Calculated properties

Task: estimate the hybrid DFT (HSE06) result for a platinum-for-zinc substitution (Pt_Zn) in wurtzite ZnO (space group P6_3mc, No. 186) (charge +1, spin 1/2, about Cs symmetry, nucleus: Zn with 4 O at 1.96 to 1.97 Å, 3.51 Å from the atom with the most spin, mean of 2 alike) (remark: the isotropic part lacks core polarization).
Answer: a_iso(⁶⁷Zn) -1.36 MHz and ⁶⁷Zn anisotropic hyperfine constant b (A∥ = a + 2b) 0.68 MHz

Q: What does r2SCAN on HSE06 geometries give for a defect pair of the oxygen self-interstitial and gallium on the zinc site (O_i–Ga_Zn) in ZnGaInO4 (space group P2/m, No. 10) (Ga and Zn ordered in rows, charge 0, spin 1/2, about C1 symmetry, nucleus: Zn with 6 O at 2.00 to 2.29 Å, 2.29 Å from the atom with the most spin) (remark: this charge is never the stable one; the isotropic part lacks core polarization)?
A: The a_iso(⁶⁷Zn) is -11.2 MHz and the ⁶⁷Zn anisotropic hyperfine constant b (A∥ = a + 2b) is 2.75 MHz.